DFT results

r²SCAN+rVV10 gives a shorted capacitor of wurtzite AlN (0001) between Ta(110) electrodes (8 cation planes thick, bcc Ta strained to fit the film, abrupt single-domain model) (remark: the same calculation in HSE06 missed its lab check) an electron barrier (interface that the polarization points away from) of 2.07 eV, an electron barrier (interface that the polarization points toward) of 2.73 eV, a hole barrier (interface that the polarization points away from) of 2.88 eV and a hole barrier (interface that the polarization points toward) of 2.21 eV.
HSE06 band edges on the r²SCAN+rVV10 line-up predicts that a shorted capacitor of tetragonal (P4mm) PbTiO3 (001) between Pt(001) electrodes (21 cation planes thick, ending in PbO, fcc Pt strained to fit the film, abrupt single-domain model) (remark: this method missed its lab check) has an electron barrier (interface that the polarization points away from) of 1.73 eV, an electron barrier (interface that the polarization points toward) of 1.39 eV, a hole barrier (interface that the polarization points away from) of 1.20 eV and a hole barrier (interface that the polarization points toward) of 1.54 eV.
LDA on r²SCAN+rVV10 geometries predicts that a short-circuited Ru(0001)/Hf0.5Zr0.5O2(111)/Ru(0001) capacitor with a polar Pca2_1 film (6 cation planes thick, ordered alloy, at -2% biaxial strain, hcp Ru strained to fit the film, abrupt single-domain model, polarization counted from cubic fluorite) (remark: the same calculation in HSE06 missed its lab check) has an electron barrier (interface that the polarization points away from) of 1.49 eV, an electron barrier (interface that the polarization points toward) of 1.70 eV, a hole barrier (interface that the polarization points away from) of 2.52 eV and a hole barrier (interface that the polarization points toward) of 2.31 eV.
HSE06 band edges on the r²SCAN+rVV10 line-up gives a short-circuited W(110)/ZrO2(001)/W(110) capacitor with a polar Pca2_1 film (6 cation monolayers, bcc tungsten epitaxially strained to the film, atomically sharp interfaces, single domain, P measured from cubic fluorite) (remark: this method missed its lab check; the film is so thin that its interfaces distort its middle) an electron barrier (interface that the polarization points away from) of 1.99 eV, an electron barrier (interface that the polarization points toward) of 2.15 eV, a hole barrier (interface that the polarization points away from) of 3.60 eV and a hole barrier (interface that the polarization points toward) of 3.44 eV.
spin-polarized r²SCAN+rVV10 on geometries relaxed without spin gives a wurtzite AlN(0001) capacitor with shorted CoAl(110) electrodes (thickness = 8 cation planes, misfit strain applied to the CsCl-type CoAl electrodes, abrupt interfaces and a single domain assumed) (remark: the same calculation in HSE06 missed its lab check) an electron barrier (interface that the polarization points away from) of 2.56 eV, an electron barrier (interface that the polarization points toward) of 3.06 eV, a hole barrier (interface that the polarization points away from) of 2.38 eV and a hole barrier (interface that the polarization points toward) of 1.88 eV.
HSE06 band edges on the r²SCAN+rVV10 line-up gives tetragonal (P4mm) PbZr0.5Ti0.5O3(001) sandwiched between IrO2-terminated SrIrO3(001) electrodes under short-circuit conditions (17 cation planes thick, ending in PbO, ordered alloy, cubic perovskite SrIrO3 strained to fit the film, abrupt single-domain model) (remark: this method missed its lab check; sensitive to spin) an electron barrier (interface that the polarization points away from) of 2.29 eV, an electron barrier (interface that the polarization points toward) of 1.08 eV, a hole barrier (interface that the polarization points away from) of 1.26 eV and a hole barrier (interface that the polarization points toward) of 2.47 eV.
PBEsol on r²SCAN+rVV10 geometries predicts that a shorted KNbO3-based FeCAP (P4mm phase, (001) orientation) with Pd(001) electrodes (17 cation planes thick, ending in KO, fcc Pd strained to fit the film, abrupt single-domain model) (remark: the same calculation in HSE06 missed its lab check) has an electron barrier (interface that the polarization points away from) of 1.24 eV, an electron barrier (interface that the polarization points toward) of 0.57 eV, a hole barrier (interface that the polarization points away from) of 0.31 eV and a hole barrier (interface that the polarization points toward) of 0.97 eV.
r²SCAN+rVV10 gives the SrVO3(001)/Pca2_1-Hf0.5Zr0.5O2(001)/SrVO3(001) heterostructure in short circuit with SrO electrode termination at both interfaces (8 cation planes thick, ordered alloy, cubic perovskite SrVO3 strained to fit the film, abrupt single-domain model, polarization counted from cubic fluorite) (remark: the same calculation in HSE06 missed its lab check; the electrode is strained by up to 6.8%; sensitive to spin) an electron barrier (interface that the polarization points away from) of 1.68 eV, an electron barrier (interface that the polarization points toward) of 2.03 eV, a hole barrier (interface that the polarization points away from) of 2.93 eV and a hole barrier (interface that the polarization points toward) of 2.58 eV.
r²SCAN+rVV10 gives a shorted BaTiO3-based FeCAP (P4mm phase, (001) orientation) with V(001) electrodes (17 cation planes thick, ending in BaO, bcc V strained to fit the film, abrupt single-domain model, polarity named as it started) (remark: the same calculation in HSE06 missed its lab check; the electrode is strained by up to 5.9%; the film lost most of its polarization as it relaxed; carriers spilled into the film in r2SCAN+rVV10, so barriers and fields reflect a pinned band edge, not the interface; rough, as the potential in the film isn't linear) an electron barrier (interface that the polarization points away from) of -0.43 eV, an electron barrier (interface that the polarization points toward) of -0.45 eV, a hole barrier (interface that the polarization points away from) of 2.58 eV and a hole barrier (interface that the polarization points toward) of 2.61 eV.
RPBE on r²SCAN+rVV10 geometries gives a slab of Pca2_1 Hf0.5Zr0.5O2(111) in contact on both sides with the V face of short-circuited VN(111) electrodes (d = 6 cation planes, ordered cation sublattice, B1-phase VN strained to be commensurate with the film, one domain, abrupt junctions, P referred to the cubic fluorite parent phase) (remark: the same calculation in HSE06 missed its lab check; the electrode is strained by up to 6.9%; an electrode reconstructed) an electron barrier (interface that the polarization points away from) of 0.96 eV, an electron barrier (interface that the polarization points toward) of 0.87 eV, a hole barrier (interface that the polarization points away from) of 3.20 eV and a hole barrier (interface that the polarization points toward) of 3.29 eV.
HSE06 band edges on the r²SCAN+rVV10 line-up gives a shorted capacitor of wurtzite Al0.67Sc0.33N (0001) between Rh(110) electrodes (8 cation planes thick, ordered alloy with zigzag chains of the rarer cation, fcc Rh strained to fit the film, abrupt single-domain model) (remark: this method missed its lab check; the electrode is strained by up to 5.0%) an electron barrier (interface that the polarization points away from) of 2.27 eV, an electron barrier (interface that the polarization points toward) of 1.33 eV, a hole barrier (interface that the polarization points away from) of 1.69 eV and a hole barrier (interface that the polarization points toward) of 2.63 eV.
r²SCAN+rVV10 gives a shorted capacitor of tetragonal (P4mm) PbTiO3 (001) between Ru-ended RuAl(001) electrodes (17 cation planes thick, ending in TiO2, CsCl-type RuAl strained to fit the film, abrupt single-domain model) (remark: the same calculation in HSE06 missed its lab check; the electrode is strained by up to 8.0%; carriers spilled into the film in r2SCAN+rVV10, so barriers and fields reflect a pinned band edge, not the interface) an electron barrier (interface that the polarization points away from) of 0.66 eV, an electron barrier (interface that the polarization points toward) of -0.30 eV, a hole barrier (interface that the polarization points away from) of 1.35 eV and a hole barrier (interface that the polarization points toward) of 2.30 eV.
self-consistent HSE06 on r²SCAN+rVV10 geometries predicts that a shorted capacitor of wurtzite Al0.67Sc0.33N (0001) between N-ended NbN(111) electrodes (8 cation planes thick, ordered alloy with zigzag chains of the rarer cation, rock-salt NbN strained to fit the film, abrupt single-domain model) (remark: the same calculation in HSE06 missed its lab check; the electrode is strained by up to 5.0%; an electrode reconstructed; a hybrid is unreliable in the metal) has an electron barrier (interface that the polarization points away from) of 2.03 eV, an electron barrier (interface that the polarization points toward) of 1.97 eV, a hole barrier (interface that the polarization points away from) of 2.22 eV and a hole barrier (interface that the polarization points toward) of 2.28 eV.
HSE06 band edges on the r²SCAN+rVV10 line-up predicts that a shorted capacitor of wurtzite Al0.67Sc0.33N (0001) between Nb(110) electrodes (8 cation planes thick, ordered alloy with zigzag chains of the rarer cation, bcc Nb strained to fit the film, abrupt single-domain model) (remark: this method missed its lab check; the electrode is strained by up to 5.1%) has an electron barrier (interface that the polarization points away from) of 1.10 eV, an electron barrier (interface that the polarization points toward) of 1.21 eV, a hole barrier (interface that the polarization points away from) of 3.12 eV and a hole barrier (interface that the polarization points toward) of 3.01 eV.
RPBE on r²SCAN+rVV10 geometries gives a shorted parallel-plate capacitor made of (0001)-oriented WZ Al0.67Sc0.33N and (001)-oriented, aluminum-terminated RhAl electrodes (8 cation layers thick, ordered alloy with zigzag minority-cation chains, CsCl-type RhAl strained to match the film, abrupt interfaces, single domain) (remark: the same calculation in HSE06 missed its lab check; the electrode is strained by up to 5.3%) an electron barrier (interface that the polarization points away from) of 0.35 eV, an electron barrier (interface that the polarization points toward) of 1.37 eV, a hole barrier (interface that the polarization points away from) of 2.75 eV and a hole barrier (interface that the polarization points toward) of 1.72 eV.
r²SCAN+rVV10 predicts that a shorted parallel-plate capacitor made of (0001)-oriented WZ ZnO and (101)-oriented, oxygen-terminated RuO2 electrodes (8 cation planes thick, rutile RuO2 strained to fit the film, abrupt single-domain model) (remark: the same calculation in HSE06 missed its lab check; carriers spilled into the film in r2SCAN+rVV10, so barriers and fields reflect a pinned band edge, not the interface) has an electron barrier (interface that the polarization points away from) of 0.98 eV, an electron barrier (interface that the polarization points toward) of -0.33 eV, a hole barrier (interface that the polarization points away from) of 0.22 eV and a hole barrier (interface that the polarization points toward) of 1.53 eV.
HSE06 band edges on the r²SCAN+rVV10 line-up gives tetragonal (P4mm) PbTiO3(001) sandwiched between SrO-terminated SrVO3(001) electrodes under short-circuit conditions (ferroelectric thickness 17 cation layers, TiO2 terminal planes, cubic perovskite SrVO3 contacts strained to match the film, ideally abrupt interfaces, one domain) (remark: this method missed its lab check; sensitive to spin; carriers spilled into the film in r2SCAN+rVV10, so barriers and fields reflect a pinned band edge, not the interface) an electron barrier (interface that the polarization points away from) of 1.32 eV, an electron barrier (interface that the polarization points toward) of -0.05 eV, a hole barrier (interface that the polarization points away from) of 1.54 eV and a hole barrier (interface that the polarization points toward) of 2.91 eV.
PBEsol on r²SCAN+rVV10 geometries gives a shorted MIM capacitor with a wurtzite Al0.67Sc0.33N(0001) dielectric and Al(111) electrodes (8 cation planes thick, ordered alloy with zigzag chains of the rarer cation, fcc Al strained to fit the film, abrupt single-domain model, with 1/3 H added for each outermost cation at its top interface, polarized toward the top interface) (remark: the same calculation in HSE06 missed its lab check; an electrode reconstructed) an electron barrier (interface that the polarization points away from) of 0.61 eV, an electron barrier (interface that the polarization points toward) of 0.65 eV, a hole barrier (interface that the polarization points away from) of 2.18 eV and a hole barrier (interface that the polarization points toward) of 2.14 eV.
spin-polarized r²SCAN+rVV10 on geometries relaxed without spin gives a shorted capacitor of tetragonal (P4mm) BaTiO3 (001) between Cr(001) electrodes (17 cation planes thick, ending in TiO2, bcc Cr strained to fit the film, abrupt single-domain model) (remark: the same calculation in HSE06 missed its lab check; sensitive to spin; carriers spilled into the film in r2SCAN+rVV10, so barriers and fields reflect a pinned band edge, not the interface) an electron barrier (interface that the polarization points away from) of 0.23 eV, an electron barrier (interface that the polarization points toward) of 0.05 eV, a hole barrier (interface that the polarization points away from) of 1.98 eV and a hole barrier (interface that the polarization points toward) of 2.16 eV.
RPBE on r²SCAN+rVV10 geometries predicts that a shorted capacitor of polar (Pca21) Hf0.5Zr0.5O2 (001) between Ni(110) electrodes (8 cation planes thick, ordered alloy, fcc Ni strained to fit the film, abrupt single-domain model, polarization counted from cubic fluorite) (remark: the same calculation in HSE06 missed its lab check) has an electron barrier (interface that the polarization points away from) of 1.70 eV, an electron barrier (interface that the polarization points toward) of 2.25 eV, a hole barrier (interface that the polarization points away from) of 2.47 eV and a hole barrier (interface that the polarization points toward) of 1.92 eV.
TASK on r²SCAN+rVV10 geometries gives a short-circuited metal-ferroelectric-metal capacitor with (001)-oriented Pca21 ZrO2 and WSi2(110) electrodes (8 cation planes thick, tetragonal WSi2 strained to fit the film, abrupt single-domain model, polarization counted from cubic fluorite) (remark: the same calculation in HSE06 missed its lab check; the electrode is strained by up to 7.2%) an electron barrier (interface that the polarization points away from) of 1.61 eV, an electron barrier (interface that the polarization points toward) of 2.41 eV, a hole barrier (interface that the polarization points away from) of 3.52 eV and a hole barrier (interface that the polarization points toward) of 2.73 eV.
TASK on r²SCAN+rVV10 geometries gives a shorted parallel-plate capacitor made of (0001)-oriented WZ AlN and (101)-oriented, oxygen-terminated IrO2 electrodes (rutile IrO2 strained onto a monodomain film 8 cation planes thick) (remark: the same calculation in HSE06 missed its lab check; an electrode reconstructed; an interface reacted) an electron barrier (interface that the polarization points away from) of 4.38 eV, an electron barrier (interface that the polarization points toward) of 3.95 eV, a hole barrier (interface that the polarization points away from) of 1.62 eV and a hole barrier (interface that the polarization points toward) of 2.04 eV.
spin-polarized r²SCAN+rVV10 on geometries relaxed without spin predicts that a shorted parallel-plate capacitor made of (0001)-oriented WZ Al0.67Sc0.33N and (111)-oriented, nitrogen-terminated VN electrodes (idealized single-domain stack with sharp interfaces, film of 8 cation planes with minority cations ordered in zigzag chains, its in-plane lattice imposed on VN (NaCl prototype)) (remark: the same calculation in HSE06 missed its lab check; an electrode reconstructed; sensitive to spin) has an electron barrier (interface that the polarization points away from) of 2.31 eV, an electron barrier (interface that the polarization points toward) of 2.33 eV, a hole barrier (interface that the polarization points away from) of 0.88 eV and a hole barrier (interface that the polarization points toward) of 0.86 eV.
LDA on r²SCAN+rVV10 geometries predicts that a shorted capacitor of tetragonal (P4mm) PbTiO3 (001) between SrO-ended SrRuO3(001) electrodes (25 cation planes thick, ending in TiO2, cubic perovskite SrRuO3 strained to fit the film, abrupt single-domain model) (remark: the same calculation in HSE06 missed its lab check; sensitive to spin; carriers spilled into the film in r2SCAN+rVV10, so barriers and fields reflect a pinned band edge, not the interface) has an electron barrier (interface that the polarization points away from) of 1.31 eV, an electron barrier (interface that the polarization points toward) of -0.31 eV, a hole barrier (interface that the polarization points away from) of 0.24 eV and a hole barrier (interface that the polarization points toward) of 1.87 eV.